Calculated properties

Mg$_{8}$YAg$_{4}$ (space group C2/m), point defect Zn$_\text{Mg}$ (12-fold site), 1 in 16 by rev-vdW-DF2 (remark: doubtful: it includes the strain energy of another functional's geometry) → ΔE$_{sub}$ -0.11 eV